With r²SCAN+rVV10, we obtain for the etch step *GaF2 + *O + HF(g) + H2O(g) → *GaF2-F + *O-H + H2O(g) (HF splitting its H-F bond over GaF2 and O, with H2O as the proton's relay) on fluorine-terminated β-phase Ga₂O₃(010), terminal F 2.9 nm⁻², bridging F 8.7 nm⁻² (at a site with one Ga that starts bonded to F at 1.75, F at 1.99, O at 1.87, O at 1.87 and O at 2.05 Å, 1.37 nm² cell) (remark: not checked against measurements; a barrierless path may exist; a higher saddle may lie on the way; the surface is metastable, as it has a lower form) a ΔE‡ relative to the adsorbed reactants of 1.38 eV, a transition-state energy minus the sum of the isolated reactant energies of -1.44 eV and an overall activation barrier including desorption (largest uphill energy difference from any state to a later one) of 2.22 eV. With binary-encounter-Bethe (BEB) theory on G0W0 levels//ωB97X-D3(BJ), we obtain for gaseous Ti(NMe2)4 (name: tetrakis(dimethylamido)titanium (TDMAT)) (remark: not checked against measurements) a ⟨σ_ion v⟩ for Maxwellian electrons at kT_e = 2 eV of 1.8e-15 m³/s, a ⟨σ_ion v⟩ for Maxwellian electrons at kT_e = 3 eV of 1.1e-14 m³/s, a ⟨σ_ion v⟩ for Maxwellian electrons at kT_e = 5 eV of 6.2e-14 m³/s and a ⟨σ_ion v⟩ for Maxwellian electrons at kT_e = 10 eV of 2.9e-13 m³/s. Calculations on antipolar Pbca ZrO₂ co-doped with 6.25% Y on the cation sublattice and 3.12% H on the anion sublattice (fully relaxed, single Zr₃₀Y₂O₆₂H₂ SQS) with r²SCAN+rVV10 (remark: not checked against measurements) yield a computed band gap (counting any defect levels) of 4.29 eV. With DD-RSH-CAM, we obtain for a P atom occupying a F lattice site in trigonal YOF (remark: the host's gap may be too wide) an ε(4+/0) − Ev of 4.86 eV and an Ec − ε(4+/0) of 3.66 eV. With ωB97M-V/SMD//B3LYP-D4 with 12 explicit outer waters and a learned potential's vibrations, we obtain for the aqueous conversion of [Ge(C6H5O)(OH)3(H2O)] (trigonal bipyramidal, singlet, ligand bound by 1 phenolic O) to [Ge(C6H5O)(OH)3] (tetrahedral, singlet, ligand bound by 1 phenolic O) (balanced by liquid water; ligand, in any protonation state: phenolate) (remark: not checked against measurements; unsure by about 10 kJ/mol) a standard Gibbs energy change at 25 °C of 7.0 kJ/mol. Calculations on a Rh atom occupying a Sn lattice site in rutile SnO₂ (charge +1, spin 1, about D2h symmetry, nucleus: Rh with 6 O at 1.94 to 1.96 Å, part of the defect and with the most spin) with PBEsol on HSE06 geometries yield a spin density integrated over the atom's Voronoi cell of 0.975 electrons. Calculations on an O atom (bonded to 3 Ga; 3.16 Å from the defect) at an O vacancy with one H 3.6 Å away (charge -1; as H on metal; the missing O was bonded to 3 In and 1 Ga; the metals nearest to the vacant site are Zn at 1.5 Å, Ga at 1.6 Å, In at 2.5 Å, Zn at 2.8 Å and Zn at 3.5 Å) in In-Ga-Zn oxide (amorphous, 3:1:2 metal atomic ratio) with LAK on r²SCAN geometries (remark: such values missed their lab check; a learned potential made the glass; it may ionize in a larger cell; metals trap two of the electrons, and in HSE06 such forms are almost never as stable as charge +1) yield a ¹⁷O C_Q of 4.86 MHz. With HSE06 on r²SCAN geometries, we obtain for an O atom (bonded to 3 In; 2.05 Å from the defect) at an O vacancy holding two H (charge +2; as one H on metal and a hydroxyl; the missing O was bonded to 2 In and 2 Ga; nearest metals Ga at 1.8 Å, In at 2.4 Å, Ga at 2.4 Å, In at 2.4 Å and Ga at 3.4 Å) in indium gallium oxide (amorphous, 3 In per 1 Ga) (remark: such values missed their lab check; a learned potential made the glass) a ¹⁷O C_Q of 3.04 MHz. With r²SCAN+rVV10, we obtain for the etch step *RuF + *F → RuF2(g) (the Ru is an adatom, and takes F from the terrace) on F-covered RuAl(110) (4.0 F/nm² on the terrace) (A = 1.00 nm² per surface cell) (remark: not checked against measurements; r2SCAN+rVV10's magnetism here may be an artefact) an Ea of 1.13 eV. With RPBE//rev-vdW-DF2, we obtain for Si₂H₆* → SiH₃SiH₂* + H* on Cl-precovered, Si-terminated NbSi₂(101̄2) (9.1 Cl/nm²) (lateral cell area: 1.53 nm²) (remark: the layer has a lower arrangement that the search missed; the surface itself rearranges; counts from the reactant's rearranged layer; the top may be too high, as its layer is in a higher form than the reactant's; the search may have missed a lower arrangement of the layer; may include a further rebuilding of the surface; the barrier may be far too high, as the top wasn't joined to the reactant; getting through the layer probably has a higher barrier; no saddle, as the path falls straight to the products) a maximum energy along the proposed reaction path, relative to the gas-phase reactant of 2.01 eV. Calculations on a Hg atom occupying a Ti lattice site in tetragonal SrTiO₃ (I4/mcm, tetragonal) (net magnetization 1 μB (q = +1), 0 μB (q = 0), metastable geometry for q = +1) with r2SCAN (remark: one charge is never the lowest (negative U); depends on the cell's size; may include a distortion of the host itself; this method missed its lab check) yield an ε(+/0) − Ev of 0.65 eV and an Ec − ε(+/0) of 1.65 eV. Calculations on the reaction SiHF* → SiF* + H* on Co/Si-terminated CoSi2(110) with harmonic transition-state theory on RPBE//rev-vdW-DF2 yield a base-10 logarithm of the forward reaction rate constant in s⁻¹ at 200 °C of 11.5, a base-10 logarithm of the forward reaction rate constant in s⁻¹ at 300 °C of 11.7, a base-10 logarithm of the forward reaction rate constant in s⁻¹ at 400 °C of 11.8 and a lg(k_rev/s⁻¹) at 300 °C, site-normalised, unit coverages of 7.4. Calculations on ZrS2 (P-3m1) (1T polytype, in shear on (0001) along [1-100], other stresses relaxed) with r²SCAN+rVV10 (remark: the indices depend on the axes' setting, which may be turned 180° about c from the usual one) yield a normal strain εn across the shear plane at γ = 1.4% of 0.0 %, a normal strain εn across the shear plane at γ = 3.5% of 0.2 %, a normal strain εn across the shear plane at γ = 7% of 0.7 %, a normal strain εn across the shear plane at γ = 8.8% of 1.1 %, a normal strain εn across the shear plane at γ = 10.5% of 1.4 % and a normal strain εn across the shear plane at γ = 14% of 2.0 %. Calculations on CH₃CC* → CH₂CC* + H* on the Al-terminated NiAl(100) surface with r²SCAN+rVV10//rev-vdW-DF2 (remark: the same calculation in rev-vdW-DF2 missed its lab check) yield a barrier height from the adsorbed reactant to the transition state of 1.18 eV. With transition-state theory on PBEsol with r²SCAN+rVV10's prefactor, we obtain for a Sn adatom on Mo(211) (remark: the same calculation in r2SCAN+rVV10 missed its lab check on barriers) a surface-diffusion hop rate per path, lowest-barrier direction, 25 °C of 740000 s⁻¹, a surface-diffusion hop rate per path, lowest-barrier direction, 100 °C of 1.4e+07 s⁻¹, a surface-diffusion hop rate per path, lowest-barrier direction, 250 °C of 4.2e+08 s⁻¹ and a surface-diffusion hop rate per path, lowest-barrier direction, 400 °C of 2.7e+09 s⁻¹. Calculations on C_O with added H near the a-HfO₂/a-InGa₃Zn₂O₈ interface (1.9 Å into the a-InGa₃Zn₂O₈ from interface 1) with HSE06 (remark: one site in one model; includes a wider rearrangement of the stack; an unsure charge correction; the passivant doesn't stay bonded at the defect; its depth differs with its charge; not checked against measurements) yield a H dissociation energy to interstitial H 4.9 Å into a-InGa₃Zn₂O₈, EF at the CBM of a-InGa₃Zn₂O₈ of -0.39 eV.